{"formula": "VIrAl2", "sg": "P4/mmm", "xc": "r2SCAN", "ratio of absorption cross-section to particle volume for a small sphere suspended in water at wavelengths of 400 to 700 nm [μm²/μm³]": 13, "ratio of absorption cross-section to particle volume for a small sphere suspended in water at wavelengths of 700 to 1350 nm [μm²/μm³]": 2.8}
{"formula": "monoclinic Zn2Ag3Mg2", "sg": "C2/m", "xc": "r2SCAN", "ratio of absorption cross-section to particle volume for a small sphere suspended in water at wavelengths of 400 to 700 nm [μm²/μm³]": 13, "ratio of absorption cross-section to particle volume for a small sphere suspended in water at wavelengths of 700 to 1350 nm [μm²/μm³]": 3.2}
{"formula": "monoclinic AlCuLa", "sg": "P2_1/c", "xc": "r2SCAN", "ratio of absorption cross-section to particle volume for a small sphere suspended in water at wavelengths of 400 to 700 nm [μm²/μm³]": 18, "ratio of absorption cross-section to particle volume for a small sphere suspended in water at wavelengths of 700 to 1350 nm [μm²/μm³]": 5.7}
{"formula": "cubic BiAuPt", "sg": "F-43m", "xc": "r2SCAN", "ratio of absorption cross-section to particle volume for a small sphere suspended in water at wavelengths of 400 to 700 nm [μm²/μm³]": 16, "ratio of absorption cross-section to particle volume for a small sphere suspended in water at wavelengths of 700 to 1350 nm [μm²/μm³]": 5.5}
{"formula": "orthorhombic Sc3Sb2Te", "sg": "Immm", "xc": "r2SCAN+rVV10", "ratio of absorption cross-section to particle volume for a small sphere suspended in water at wavelengths of 400 to 700 nm [μm²/μm³]": 12, "ratio of absorption cross-section to particle volume for a small sphere suspended in water at wavelengths of 700 to 1350 nm [μm²/μm³]": 7.5}
{"formula": "YMg3Pd", "sg": "P21/m", "xc": "r2SCAN", "ratio of absorption cross-section to particle volume for a small sphere suspended in water at wavelengths of 400 to 700 nm [μm²/μm³]": 22, "ratio of absorption cross-section to particle volume for a small sphere suspended in water at wavelengths of 700 to 1350 nm [μm²/μm³]": 4.3}
{"formula": "monoclinic In2Au3Ag2", "sg": "C2/m", "xc": "r2SCAN", "ratio of absorption cross-section to particle volume for a small sphere suspended in water at wavelengths of 400 to 700 nm [μm²/μm³]": 15, "ratio of absorption cross-section to particle volume for a small sphere suspended in water at wavelengths of 700 to 1350 nm [μm²/μm³]": 2.3}
{"formula": "tetragonal SnFeMn2N", "sg": "P4/mmm", "xc": "r2SCAN", "ratio of absorption cross-section to particle volume for a small sphere suspended in water at wavelengths of 400 to 700 nm [μm²/μm³]": 16, "ratio of absorption cross-section to particle volume for a small sphere suspended in water at wavelengths of 700 to 1350 nm [μm²/μm³]": 5.3}